Within PW91, monoclinic NiPtRu2 (010) (space group C2/m, no. 12) (8.1 Å film) (remark: doubtful: it includes the strain energy of another functional's geometry) is found to have an E_surf of 2.36 J/m^2.

corundum-type titanium sesquioxide (0001) (7.0 Å film) was studied in SevenNet-l3i5 (machine-learned potential), where its E_surf equals 1.25 J/m^2.

Within MACE-MPA-0 (machine-learned potential), trigonal ordered AlAs0.5P0.5 (11-20) (space group P3m1, no. 156) (7.9 Å film) is found to have an E_surf of 0.64 J/m^2.

trigonal InBNSb (11-20) (space group P3m1, no. 156) (7.2 Å film) was studied in rev-vdW-DF2, where its E_surf equals 0.37 J/m^2.

When Co (Fm-3m) is measured, the mean surface energy is 2.282 J/m² (high temperature, near melting point). Within r2SCAN, face-centered cubic cobalt (111) (8.1 Å film) is found to have an E_surf of 2.41 J/m^2.

The (11-20) surface of Ga2Al3As5 (space group R3m) (8.1 Å film) was studied in PBE, where its E_surf equals 0.64 J/m^2.

Within EAM (force field), the (001) surface of WMo (space group Imma) (18.0 Å film) is found to have an E_surf of 2.40 J/m^2.

tetragonal Cu2Ca3O4Cl2 (101) (space group I4/mmm, no. 139) (3.8 Å film) was studied in SevenNet-l3i5 (machine-learned potential), where its E_surf equals 0.67 J/m^2.

Within PBE, the (10-11) surface of alpha-Ga2O3 (space group R-3c) (6.2 Å film) (remark: doubtful: it includes the strain energy of another functional's geometry) is found to have an E_surf of 0.85 J/m^2.

Within PBE+D3(BJ), rock-salt strontium sulphide (001) (17.9 Å film) is found to have an E_surf of 0.59 J/m^2.

In experiments on Ta (Im-3m), the mean surface energy is 2.5 J/m² (at the melting point). body-centered cubic tantalum metal (110) (4.6 Å film) was studied in PBEsol, where its E_surf equals 2.62 J/m^2.

Experimentally, SiC (phase not stated) has a mean surface energy of 2.8 J/m² (ceramic). The (11-20) face of trigonal SiC (silicon carbide) (space group P3m1, no. 156) (4.6 Å film) was studied in non-SCC DFTB (tight binding), where its E_surf equals 2.58 J/m^2.